We ran r²SCAN+rVV10 on a Pca2_1 HfO2 (111) slab in vacuum (5 cation layers) (polar axis ∥ c, surface O-to-F exchange (2 F per O) at a coverage of 4 exchanged O per 45 Å² on each face) (remark: not checked against measurements) and found that its E_vac at the face with positive polarisation charge referenced to E_vac at the face with negative polarisation charge is -0.51 eV and its ionization energy shift with respect to the bare film (referenced to the bulk band edge, average of both faces) is 1.43 eV. When a free-standing (101) film of 8 cation layers cut from polar orthorhombic (Pca21) Hf0.5Zr0.5O2 (polar axis c, Hf and Zr in alternate planes, with 3 H2O taken up on each face per 37 Å² cell) is calculated with r²SCAN on r²SCAN+rVV10 geometries (remark: not checked against measurements; it may have no barrier to the lower form; sensitive to the arrangement of H; only metastable), the E_vac at the face with positive polarisation charge referenced to E_vac at the face with negative polarisation charge is -2.56 eV. We ran LDA on r²SCAN+rVV10 geometries on a free-standing (0001) film of 6 cation layers cut from wurtzite (P63mc) GaN (2×2 cell, with 4 × (OH⁻ added on the positive face and H⁺ added on the negative face) per 35 Å² cell) (remark: not checked against measurements; the relaxation didn't fully converge; unsure, as the film's gap is nearly or fully closed in r2SCAN+rVV10; sensitive to the arrangement of H) and found that its E_vac at the face with positive polarisation charge referenced to E_vac at the face with negative polarisation charge is 2.27 eV. When a free-standing (0001) film of 6 cation layers cut from wurtzite (P63mc) ZnO (2×2 cell, with 4 × (NH2⁻ added on the positive face and H⁺ added on the negative face) per 36 Å² cell) is calculated with LDA on r²SCAN+rVV10 geometries (remark: not checked against measurements; some molecules are loosely bound and turn easily; sensitive to the arrangement of H), the E_vac at the face with positive polarisation charge referenced to E_vac at the face with negative polarisation charge is -0.06 eV. When a Pca2_1 ZrO2 (101) slab in vacuum (6 cation layers) (polar along c, each face carrying 3 H2O per 37 Å² cell, with 1 H⁺ fewer on the positive face and 1 more on the negative face) is calculated with HSE06 on r²SCAN+rVV10 geometries (remark: not checked against measurements; sensitive to the arrangement of H), the E_vac at the face with positive polarisation charge referenced to E_vac at the face with negative polarisation charge is -0.27 eV.